First-principles data

Compound & Space group & Case & Functional & Remark & Result \\
\hline
trigonal HfTiSbP & P3m1 & P3m1 configuration, 25% heteroatomic pairs & r2SCAN & - & formation energy -1.06 eV atom⁻¹ \\
CdZn6O7 & Imm2 & - & PBE & - & orientationally averaged effective hole mass (harmonic average) 0.255 m₀ \\
hexagonal HfMn6Sn6 & P6/mmm & under uniaxial strain of -0.75% in the [0001] direction & PBEsol & - & average transverse strain 0.139 % \\
cubic NiSi & Fm-3m & - & PW91 & doubtful: it includes the strain energy of another functional's geometry & energy relative to the Pmmn phase 446.7 meV per atom \\